{"compound": "bare Cu(111)", "system": "reaction N2H4 → NH2* + NH2* (dissociative adsorption), 0.88 nm² cell", "method": "r2SCAN+rVV10", "transition-state interatomic distance of the N–N bond broken in the reaction [Å]": 1.98, "lower bound on the TS imaginary frequency [cm-1]": 558}